Simulation summary

formula & space group & case & method & remark & result \\
\hline
SrZnW2O8 & I-4 & - & r²SCAN & - & ρ 7.051 g cm⁻³; average nearest-neighbor distance 1.893 Å; length of lattice vector a 5.234 Å; c lattice constant 11.15 Å; mean bond length between the Zn site and its 8 nearest neighbours 2.365 Å \\
ordered Ge0.25Sn0.625Si0.125 & Cmm2 & (001)-plane biaxial strain: +3% & LDA & - & cell volume per atom 31 Å3/atom \\
LaTaO4 (lanthanum tantalate) & I4_1/a & +3.6% biaxial strain in (001), no Poisson relaxation & PET-OMat-S (machine-learned potential) & - & lowest optical phonon frequency at Γ (imaginary shown as negative) 81.74 cm⁻¹ \\
CaGa2Se4 (calcium selenogallate) & P-42m & - & PET-OMAD-S+D3(BJ) (machine-learned potential) & - & heat of formation -0.8 eV atom⁻¹ \\
Cd3Hg2Zn2S7 & R3m & - & PET-OMat-S (machine-learned potential) & without LO-TO splitting & ω_max(Γ) 309 cm⁻¹ \\
Ba6SrCa2Zn3 & Cmm2 & +3% biaxial strain in the (001) plane, other dimensions held & r2SCAN+rVV10 & - & density of electronic states g(E) within roughly 0.4 eV on either side of the Fermi level 1.141 states/eV per atom; total energy per atom referenced to zero strain 8.586 meV/atom; direction-averaged in-plane stress σ_ip (positive for tension) 1.004 GPa \\
WC-type NbN & P-6m2 & -3% uniaxial strain along [11-20] & PET-OMat-S (machine-learned potential) & - & lowest optical phonon frequency at Γ (imaginary shown as negative) 520.5 cm⁻¹ \\
ZrWCoSi2 & F222 & - & r²SCAN & - & length of lattice vector a 5.290 Å; lattice parameter b 5.293 Å; c lattice constant 10.88 Å; ρ 8.510 g cm⁻³; average nearest-neighbor distance 2.477 Å; average nearest-neighbor distance around W (CN = 8) 2.542 Å \\